With RPBE on r²SCAN geometries, we obtain for Sb_Ti in a-TiB2 (averaged over sites) (remark: not checked against measurements; a learned potential made the glass; other atoms move most in some hops; some hops end in hardly any well; sites were chosen for an easy hop of the host's atom) a migration barrier into a neighboring Ti vacancy of 0.89 eV.

Calculations on Ta_Ti in a-Ti35Al15N50 (averaged over sites) with r²SCAN (remark: not checked against measurements; a learned potential made the glass; other atoms move most in some hops; some hops don't start from their lowest state; sites were chosen for an easy hop of the host's atom) yield a migration barrier into a neighboring Ti vacancy of 0.63 eV and an Ea(vacancy hop) − Ea(Ti self-hop), from barrier difference minus vacancy binding of 0.04 eV.

Calculations on Li_Ti in a-Ti42Si8N50 (averaged over sites) with RPBE on r²SCAN geometries (remark: not checked against measurements; a learned potential made the glass; sites were chosen for an easy hop of the host's atom) yield a migration barrier into a neighboring Ti vacancy of 0.15 eV.

Calculations on B on Ti's site in amorphous Ti47N33O20 (mean over sites) with PBEsol on r²SCAN geometries (remark: not checked against measurements; a learned potential made the glass; only 2 sites gave a value; sites were chosen for an easy hop of the host's atom) yield a migration barrier into a neighboring Ti vacancy of 0.64 eV.

With r²SCAN, we obtain for Mg_Ti in a-Ti47N33O20 (averaged over sites) (remark: not checked against measurements; a learned potential made the glass; some hops end in hardly any well; sites were chosen for an easy hop of the host's atom) a migration barrier into a neighboring Ti vacancy of 0.24 eV.